First-principles data

Ti3SiC2 [#194], vanadium incorporated on the Si sublattice by optB86b-vdW on r2SCAN geometries (remark: not checked against measurements) -> V impurity formation energy, referenced to bulk V and bulk Si 1.76 eV
dissociation of adsorbed SiHI into SiH* and I* on Si-terminated Mo5Si3(110) by harmonic transition-state theory on r2SCAN+rVV10//rev-vdW-DF2 (remark: the same calculation in rev-vdW-DF2 missed its lab check on barriers) -> log10(k_1/s⁻¹), forward step, T = 200 °C 9.3, log10(k_1/s⁻¹), forward step, T = 300 °C 9.8, log10(k_1/s⁻¹), forward step, T = 400 °C 10.2, 300 °C reverse rate constant per site at unit coverages, log10(k/s⁻¹) 3.7
low quartz (SiO2), complex formed by Sn incorporated on the Si sublattice and an interstitial H atom (Sn_Si–H_i), M_tot = 1 μ_B at q = 0, M_tot = 0 μ_B at q = -1 by DD-r2SCAN (remark: it has rearranged away from the named sites; the carrier changes its orbital on the way; from an extrapolated curve; such barriers missed their lab check, and real ones can be far lower) -> classical electron-capture energy barrier from the crossing of the configuration-coordinate curves, initial charge 0 2.40 eV
Si–N bond cleavage by aqueous H2F3⁻ in the silicon nitride cluster model Si(NH2)2(OH)-NH2, extra explicit waters: 3, etchant: 1 M, mechanism: associative by ωB97M-V/SMD//B3LYP-D4 (remark: this method missed its lab check; the change with temperature is unreliable; ωB97M-V's Si-N barriers are far below those from measured etch rates) -> Gibbs free energy barrier at 80 °C (largest rise from the reactants or any preceding minimum, including off-path minima) 24.8 kJ mol⁻¹, log10 of the Eyring rate constant per bond (s⁻¹) at 80 °C and 1 M etchant 9.2